First-principles data

[DFT-r2SCAN] bcc W Σ57 (445)[11̄0] symmetric tilt grain boundary (remark: not checked against measurements): interfacial work of separation = 5.05 J/m²
[DFT-r2SCAN] Σ65 (970)[001] symmetric tilt grain boundary in bcc Mo (remark: not checked against measurements): interfacial work of separation = 4.84 J/m²
[RPBE] the Σ3 (110)/(114)[1-10] asymmetric tilt grain boundary in rock-salt TaC (remark: not checked against measurements; the cut leaves faces that lie above the crystal's plain ones): interfacial work of separation = 4.10 J/m²
[DFT-r2SCAN] Σ9 (111)/(-1-15)[1-10] asymmetric tilt grain boundary in rock-salt TiN (remark: not checked against measurements; a lower structure may exist): interfacial work of separation = 2.69 J/m²
[DFT-PBEsol] Σ13 (001) twist grain boundary in fcc Cu (remark: not checked against measurements): interfacial work of separation = 2.90 J/m²
[DFT-PBEsol] the Si-terminated fluorite CoSi2(111) / 3.3 Cl atoms per nm² / Si-terminated fluorite CoSi2(111) junction, listed from the bottom up, close-packed rows parallel, the two leads aligned (remark: the same calculation in r2SCAN missed its lab check; an idealized interface; the parted faces rebuild; a lower structure may exist): W_sep at the weakest cut = 1.84 J/m²
[DFT-r2SCAN] Σ7 (321)[-111] symmetric tilt grain boundary in fcc Ir (remark: not checked against measurements): interfacial work of separation = 4.77 J/m²
[RPBE] Σ9 (110) twist grain boundary in fcc Rh (remark: not checked against measurements; the cut leaves faces that lie above the crystal's plain ones): interfacial work of separation = 3.06 J/m²
[DFT-r2SCAN] Σ75 (7-51)[11-2] symmetric tilt grain boundary in fcc Au (remark: not checked against measurements; a lower structure may exist; the work of separation may be too high; may not be converged; may depend on the cell's size; the boundary is a wide layer): interfacial work of separation = 1.87 J/m²
[DFT-PBEsol] [12̄10]-tilt (101̄4) symmetric grain boundary in hexagonal close-packed osmium (remark: not checked against measurements): interfacial work of separation = 5.72 J/m²
[DFT-r2SCAN] Σ5 (430)/(100)[001] asymmetric tilt grain boundary in CsCl-type RhAl (remark: not checked against measurements): interfacial work of separation = 3.13 J/m²
[RPBE] Σ13 (31-40) twin boundary in WC-type WC (remark: not checked against measurements): interfacial work of separation = 4.10 J/m²